bare Mo(110) versus α-cristobalite SiO2(101) with 4.9 OCH3 per nm², initial uptake of MoOCl4 with no inhibitor, precursor at 10 Pa by transition-state theory on r2SCAN+rVV10 (no better than guessing on published processes) (remark: this method missed its lab check on sticking probabilities; first steps on ideal surfaces, not a film's selectivity; the limits are for a further step that takes 1 s or no time; this approach missed its lab check on selectivity; uptake on Mo(110) may be too high) -> lower limit of log10 of the uptake rate on Mo(110) over that on methoxylated cristobalite (250 °C) 11.5, lower limit of log10 of the uptake rate on Mo(110) over that on methoxylated cristobalite (400 °C) 10.1, lower limit of log10 of the uptake rate on Mo(110) over that on methoxylated cristobalite (550 °C) 9.2, upper limit of log10 of the uptake rate on Mo(110) over that on methoxylated cristobalite (250 °C) 14.1, upper limit of log10 of the uptake rate on Mo(110) over that on methoxylated cristobalite (400 °C) 15.1, upper limit of log10 of the uptake rate on Mo(110) over that on methoxylated cristobalite (550 °C) 15.7